When a defect pair of substitutional Al and substitutional Sn in Ge-I is calculated with hybrid DFT (HSE06), the spin magnetic moment in the -1 charge state is 0 Bohr magnetons.
We ran hybrid DFT (HSE06) on a defect pair of an Al substitutional on Sc and a Zr substitutional on Sc in bixbyite O3Sc2 and found that its spin magnetic moment in the +1 charge state is 0 Bohr magnetons, its spin magnetic moment in the 0 charge state is 1 Bohr magnetons and its spin magnetic moment in the -1 charge state is 0 Bohr magnetons.
We ran hybrid DFT (HSE06) on O on P's site next to Te on P's site in zinc-blende GaP (F-43m) and found that its spin magnetic moment in the +2 charge state is 0 Bohr magnetons.
When S on O's site next to Y on Hf's site in monoclinic HfO2 (P21/c) is calculated with hybrid DFT (HSE06) (remark: the host may rearrange around S_O–Y_Hf(+5); S_O–Y_Hf(+5) may not be converged; a level of S_O–Y_Hf may be missing), the spin magnetic moment in the +5 charge state is 0 Bohr magnetons.
When Zr on La's site next to a vacancy of La in hexagonal La2O3 (P-3m1) is calculated with hybrid DFT (HSE06) (remark: the host may rearrange around Zr_La–v_La(+1)), the spin magnetic moment in the +1 charge state is 1 Bohr magnetons.
When a defect pair of an Al substitutional on Hf and an Al substitutional on Hf in HfO4Zr (Pc, No. 7) (ordered arrangement of the alloy atoms) is calculated with hybrid DFT (HSE06), the spin magnetic moment in the -2 charge state is 0 Bohr magnetons.
When a defect pair of a B substitutional on Mg and a Ti substitutional on Mg in MgO (Fm-3m, No. 225) is calculated with hybrid DFT (HSE06) (remark: B_Mg–Ti_Mg(-2) has rearranged away from the named sites; the host may rearrange around B_Mg–Ti_Mg(-2); some electrons of B_Mg–Ti_Mg(-2) may be the host's own; B_Mg–Ti_Mg can rearrange into a lower defect), the spin magnetic moment in the -2 charge state is 1 Bohr magnetons.
We ran hybrid DFT (HSE06) on N on As's site next to Se on As's site in zinc-blende GaAs (F-43m) and found that its spin magnetic moment in the +1 charge state is 0 Bohr magnetons.
We ran hybrid DFT (HSE06) on a defect pair of a Fe substitutional on Ga and a Ge substitutional on Ga in hexagonal GaN and found that its spin magnetic moment in the +1 charge state is 5 Bohr magnetons and its spin magnetic moment in the 0 charge state is 4 Bohr magnetons.
When Ga on Si's site next to Pt on Si's site in diamond cubic Si (Fd-3m) is calculated with hybrid DFT (HSE06) (remark: another spin is within 0.1 eV), the spin magnetic moment in the -1 charge state is 0 Bohr magnetons.
We ran hybrid DFT (HSE06) on a defect pair of a Si substitutional on Al and a missing Al atom in zinc-blende AlAs (F-43m, No. 216) (remark: Si_Al–v_Al can rearrange into a lower defect) and found that its spin magnetic moment in the -1 charge state is 1 Bohr magnetons and its spin magnetic moment in the -2 charge state is 0 Bohr magnetons.
We ran hybrid DFT (HSE06) on a defect pair of a Ge substitutional on Al and a Li substitutional on Al in wurtzite AlN (remark: another spin is within 0.1 eV) and found that its spin magnetic moment in the +1 charge state is 2 Bohr magnetons.
When a defect pair of an As substitutional on Si and a P substitutional on C in 4H-CSi (P63mc, No. 186) is calculated with hybrid DFT (HSE06) (remark: As_Si–P_C(0) can rearrange into a lower defect), the spin magnetic moment in the 0 charge state is 0 Bohr magnetons.
We ran hybrid DFT (HSE06) on Sn on Al's site in α-Al2O3 (R-3c) and found that its spin magnetic moment in the +1 charge state is 0 Bohr magnetons and its spin magnetic moment in the -1 charge state is 0 Bohr magnetons.
We ran hybrid DFT (HSE06) on N on O's site next to Sr on La's site in rhombohedral LaAlO3 (R-3c) (remark: the host may rearrange around N_O–Sr_La(+1)) and found that its spin magnetic moment in the +1 charge state is 1 Bohr magnetons.
We ran hybrid DFT (HSE06) on a defect pair of a Ga substitutional on Zr and a N substitutional on O in monoclinic O2Zr (remark: Ga_Zr–N_O(+6) may not be converged) and found that its spin magnetic moment in the +6 charge state is 0 Bohr magnetons.